Calculated properties

Reacted butanal (inserted into a surface Si-O bond) on SiO<sub>2</sub> (amorphous, 4.1 surface OH per nm²) (areal coverage of 0.69 per square nanometer) was studied in r²SCAN on r²SCAN+rVV10 geometries (remark: one small patch, and a learned potential made the glass; the surface is metastable, as it has a lower form; other products may be lower), where its shift of the vacuum level by the adsorbate (relative to the adsorbate-free surface) equals -0.38 eV.
Within rev-vdW-DF2, the (010) surface of TiSi2 [Fddd] (outer planes as cut: Si/Si/Ti/Si at depths of 0.0/0.6/1.4/2.1 Å, axes: 4.8 × 8.3 × 8.5 Å) (remark: not checked against measurements) is found to have a surface energy (at mid-range chemical potentials) of 2.08 J/m2, a surface energy (Si-poor limit) of 2.11 J/m2 and a surface energy (Si-rich limit) of 2.04 J/m2.
initially clean AlN(10-10) with 3.2 nm⁻² of N replaced, each by 3 Br (in-plane supercell area: 0.93 nm2) was studied in HSE06//r²SCAN+rVV10 (remark: a rebuilt layer, which a real surface needn't reach), where its shift of the vacuum level from the unmodified surface (against the potential deep in the slab) equals 1.22 eV.
An O atom (bonded to 3 Ga; 3.82 Å from the defect) at interstitial H (charge -1; as H on metal; nearest metals Zn at 1.7 Å, Ga at 1.9 Å, Zn at 2.6 Å, Ga at 2.9 Å and In at 3.0 Å) in In-Ga-Zn oxide (amorphous, 1:2:1 metal atomic ratio) was studied in DFT-r2SCAN (remark: such values missed their lab check; a learned potential made the glass; usually not the lowest form at this charge; includes a lasting rearrangement of the glass), where its quadrupole coupling C_Q of ¹⁷O equals 5.54 MHz and its field-gradient asymmetry η equals 0.43.
Within harmonic transition-state theory on RPBE//rev-vdW-DF2, MoCl<sub>2</sub>* → MoCl* + Cl* on Mo(110) precovered with 7.1 N/nm² (periodic surface cell of 1.12 square nanometres) (remark: the layer rearranges into a higher form than its reference, and a lower one may exist; the saddle has no imaginary mode on a rigid slab) is found to have a log10 of the forward rate constant in s⁻¹ (200 °C) of 12.4, a log10 of the forward rate constant in s⁻¹ (300 °C) of 12.4, a log10 of the forward rate constant in s⁻¹ (400 °C) of 12.4 and a log10 of the backward rate constant in s⁻¹ (300 °C, per site at unit coverages) of 9.4.
Within a collision-limit estimate on PBE0-D3(BJ) with Lindemann falloff, the gas-phase reaction Al(C2H5)Br2 → Al(C2H5)Br + Br (remark: not checked against measurements) is found to have a log10 of an upper bound on the rate constant in s⁻¹ (300 °C, in 100 Pa of N2) of -20.1.
The Cl–vacancy complex (Cl<sub>C</sub>–v<sub>Si</sub>) in 4H-SiC (4H phase, +1 charge state, spin-1 state, on the Si h site and the C k site, near-Cs symmetry) was studied in DD-PBE0 on HSE06 geometries, where its net spin on all the C atoms equals 1.86 electrons, its net spin on all the Cl atoms equals 0.02 electrons and its net spin on all the Si atoms equals 0.12 electrons.
antipolar orthorhombic (Pbca) Hf0.5Zr0.5O2 with Ti on 18.8% of the cation sites (stress-free, one quasi-random Hf13Zr13Ti6O64 cell) was studied in r²SCAN+rVV10, where its mean Bader charge of Ti equals 2.36 e, its mean Bader charge of Hf equals 2.73 e, its mean Bader charge of Zr equals 2.69 e and its mean Bader charge of O equals -1.32 e.
Within RPBE on rescaled r²SCAN geometries, an unsupported Ø 1.35 nm nanowire with [100] axial orientation, made of Cu [Fm-3m] (45 atoms/cell, 300 K, I ∥ wire axis) (remark: not checked against measurements) is found to have a ballistic conductance (Fermi level shifted by -0.2 eV) of 17.0 G₀, a ballistic conductance (Fermi level shifted by -0.1 eV) of 18.2 G₀, a ballistic conductance (Fermi level shifted by +0.1 eV) of 18.9 G₀ and a ballistic conductance (Fermi level shifted by +0.2 eV) of 15.2 G₀.
Within LAK on r²SCAN geometries, an O atom (bonded to 3 In and 1 Zn; to 2 In and 1 Zn without the defect; 3.51 Å from the defect) at interstitial H (charge -1; as H on metal; nearest metals In at 1.9 Å, In at 2.3 Å, Zn at 2.6 Å, Zn at 2.9 Å and In at 3.2 Å) in amorphous In-Zn mixed oxide with a molar In-to-Zn ratio of 5:1 (remark: such values missed their lab check; a learned potential made the glass; usually not the lowest form at this charge) is found to have a quadrupole coupling C_Q of ¹⁷O of -1.57 MHz.
Within HSE06 on r²SCAN+rVV10 geometries, o-ZrO<sub>2</sub> (Pca2₁, polar) with 4.69% of O sites vacant and uncompensated (unstressed, Zr<sub>32</sub>O<sub>61</sub> simulation cell, uniform polarization switching through a tetragonal intermediate structure) is found to have a calculated band gap (at the transition state) of 1.97 eV.
Within PBEsol on HSE06 geometries, the N–vacancy complex (N<sub>O</sub>–v<sub>Al</sub>) in alpha-Al<sub>2</sub>O<sub>3</sub> [R-3c] (charge -3, spin 1/2, about C1 symmetry, nucleus: Al with 1 N at 1.82 Å and 5 O at 1.89 to 2.01 Å, 1.82 Å from the atom with the most spin) is found to have a quadrupole coupling eQVzz/h of ²⁷Al of -10.3 MHz and a net spin on the atom (in its Voronoi cell) of 0.005 electrons.